DFT results

rhombohedral Y3ScO6 (No. 148), F dopant on an O site, 18f position, fractional coordinates 0.03, 0.21, 0.4, synthesis conditions most favouring the defect; r2SCAN with HSE06 band edges; formation energy with Fermi level at valence band top (charge +1): -4.35 eV; formation energy with Fermi level at valence band top (charge 0): 0.80 eV; formation energy with Fermi level at valence band top (charge -1): 6.85 eV
ZnIn2SeS3 (P2/m), (001) surface, ending in Se over S, from the bulk band edges; r2SCAN+rVV10; ionization energy: 6.56 eV
orthorhombic LaYNiPd (001) (No. 38), Y-terminated, with Ni beneath and, on the other side, La-terminated, with Pd beneath; r2SCAN meta-GGA; mean surface energy: 0.89 J/m²; mean tensile surface stress averaged over directions: 1.3 N/m
orthorhombic BaCu(PO4)F (100) (No. 19), O-terminated, with O beneath, from the bulk band edges; r2SCAN meta-GGA; ionization energy: 6.31 eV
orthorhombic Ba4Nb14O23 (No. 65), neutral Nb vacancy, under Nb-rich conditions, 4j site with fractional coordinates 0, 0.1, 0.5; r2SCAN meta-GGA; formation energy: 2.37 eV
BiRhS2 (P3m1); r2SCAN+rVV10; states at Fermi level with spin-orbit coupling: 0.18 per eV per atom
monoclinic Zn2MoO4(SeO3) (No. 4), (001) slab, OSe-terminated, with 2 O beneath, from the bulk band edges; r2SCAN meta-GGA; electron affinity: 3.38 eV
monoclinic Bi2O3 (11-1), O-terminated, with Bi, Bi, O and BiO2 beneath; r2SCAN meta-GGA; outer atoms move out from slab middle (O): -0.20 Å
rhombohedral Co3MnO8 (No. 166); r2SCAN+U+rVV10; calculated least direct gap: 1.57 eV
Hf2NiAl8 (P4/mmm), (001) surface, ending in 2 Al over Ni and, on the other side, ending in HfAl over 2 Al and HfAl; r2SCAN meta-GGA; mean surface energy: 1.61 J/m²; mean tensile surface stress averaged over directions: 2.6 N/m
trigonal ZnFeIrO6 (10-10) (No. 163), terminated by FeO2 (out of FeIrO4), with IrO2 (out of FeIrO4) and Zn2O4 beneath; r2SCAN meta-GGA; calculated gap at face: 0.00 eV
CaAg2ZrF8 (I-4), (112) surface, ending in 3 F over CaAg2ZrF, from the bulk band edges; HSE06 hybrid DFT; ionization energy: 7.94 eV
rhombohedral InTe (No. 166), N dopant on a Te site, growth conditions giving the lowest defect formation energy; r2SCAN+rVV10 with HSE06 band edges; formation energy with Fermi level at valence band top (charge 0): 2.64 eV; formation energy with Fermi level at valence band top (charge -1): 2.74 eV
orthorhombic CuS (Cmcm), (010) surface, ending in Cu over S, 2 Cu and 4 S; r2SCAN meta-GGA; tensile surface stress averaged over directions: 0.0 N/m
Ba3SiO5 (I4/mcm), Si vacancy, in the growth that favours it most; r2SCAN with HSE06 band edges (remark: further charges may be stable); formation energy with Fermi level at valence band top (charge +2): 1.64 eV; formation energy with Fermi level at valence band top (charge +1): 2.21 eV; formation energy with Fermi level at valence band top (charge 0): 3.51 eV; formation energy with Fermi level at valence band top (charge -1): 5.02 eV; formation energy with Fermi level at valence band top (charge -2): 6.52 eV; formation energy with Fermi level at valence band top (charge -3): 8.16 eV
YPS (Pnma), Cl on S's site, site 4c at 0.49 0.25 0.69; HSE06 hybrid DFT; transition level above valence band (+1/0): 0.89 eV; transition level below conduction band (+1/0): 0.01 eV
monoclinic Ba5B4O10F2 (001) (No. 15), terminated by 2 O, with B and O beneath, from the bulk band edges; r2SCAN meta-GGA; electron affinity: 0.40 eV
cubic ScPd2Ga (111) (No. 225), terminated by a half-occupied layer of Pd, with Sc beneath and, on the other side, terminated by a half-occupied layer of Pd, with Ga beneath; r2SCAN meta-GGA; mean surface energy: 1.51 J/m²; mean tensile surface stress averaged over directions: 1.4 N/m
monoclinic Ba4Fe3Se10 (011) (No. 14), Ba-terminated, with Se beneath; r2SCAN+rVV10; moment within spheres of topmost atoms (Fe): 3.50 μB
cubic Na8SnSb4 (No. 227), neutral Na vacancy, Na-rich chemical potential, lattice site 16c, frac. coords. [0, 0, 0]; r2SCAN+rVV10; formation energy: 1.46 eV
monoclinic BaGa2Si2O8 (No. 15), Sn dopant on a Ga site, 8f position, fractional coordinates 0.08, 0.12, 0.53, synthesis conditions most favouring the defect; r2SCAN with HSE06 band edges (remark: further charges may be stable); formation energy with Fermi level at valence band top (charge +1): -2.39 eV; formation energy with Fermi level at valence band top (charge 0): 1.81 eV; formation energy with Fermi level at valence band top (charge -1): 5.96 eV
monoclinic Na3BS3 (001) (No. 15), terminated by a half-occupied layer of Na, with BS3 beneath; r2SCAN meta-GGA; filled surface states above valence top: 0.15 eV; tensile surface stress averaged over directions: -0.3 N/m
triclinic CuCr2O6 (01-1) (No. 2), O-terminated, with Cr beneath, from the bulk band edges; HSE06 hybrid DFT; ionization energy: 8.56 eV
tetragonal AgGa2AsSe2 (No. 119), Ni dopant on a Ga site; r2SCAN+rVV10 with HSE06 band edges; emission width at 300 K (electron capture at charge 0): 0.21 eV
orthorhombic YAgSe2 (No. 19), Br dopant on a Se site, Wyckoff site 4a, (x, y, z) = (0.23, 0.59, 0.73), atomic chemical potentials minimizing the defect formation energy; r2SCAN with HSE06 band edges; formation energy with Fermi level at valence band top (charge +1): -0.17 eV; formation energy with Fermi level at valence band top (charge 0): 1.83 eV
enargite-type Cu3PSe4, interstitial H; r2SCAN with HSE06 band edges; zero phonon line (hole capture at charge 0): 0.58 eV; relaxation energy (hole capture at charge 0): 0.08 eV; mean phonon energy (hole capture at charge 0): 25 meV; lower bound on the Huang Rhys factor (hole capture at charge 0): 3.2; classical barrier to nonradiative capture (hole capture at charge 0): 0.77 eV; emission peak if radiative (hole capture at charge 0): 0.50 eV
rhombohedral LaAlO3, pair made of an Al vacancy and a Ca dopant on a La site; HSE06 hybrid DFT (remark: the host may rearrange around Ca_La–v_Al(+1); a lower state of Ca_La–v_Al(+1) may be missing; the host may rearrange around v_Al(+2); a lower state of v_Al(+2) may be missing); binding energy (positive if they attract) (Ca_La(-1) + v_Al(+2) → Ca_La–v_Al(+1)): 1.45 eV
tetragonal LiCa2C3H (No. 127), Si dopant on a C site, 4g site at (0.36, 0.86, 0), under growth conditions most favorable to the defect; r2SCAN with HSE06 band edges; formation energy with Fermi level in mid gap: 1.79 eV
LaMg2Al9 (R-3m), (0001) surface, ending in half a plane of Mg over 3 Al; r2SCAN meta-GGA; work function: 3.71 eV
hexagonal La2O3 (P-3m1), Ge on La's site next to interstitial O; HSE06 hybrid DFT; metastable transition level above valence band (+1/0): 2.15 eV; metastable transition level below conduction band (+1/0): 3.16 eV; metastable transition level above valence band (0/-1): 1.21 eV; metastable transition level below conduction band (0/-1): 4.09 eV; metastable transition level above valence band (-1/-2): 4.62 eV; metastable transition level below conduction band (-1/-2): 0.69 eV
tetragonal ordered Hf0.5Zr0.5O2 (No. 115), Gd dopant on a Zr site; HSE06 hybrid DFT (remark: 4f levels left out); transition level above valence band (+1/-1): 1.12 eV; transition level below conduction band (+1/-1): 4.84 eV
cubic HfO2 (Fm-3m), (331) surface, ending in O over Hf, from the bulk band edges; HSE06 hybrid DFT; electron affinity: 1.36 eV; vs experiment: HfO2 (phase not stated): electron affinity = 2.7 eV